## tantalum platinum nickel silicide (TaPtNi₂Si₄) (Pm, monoclinic)
DFT (PBEsol) results
volume per atom: 13 A^3/atom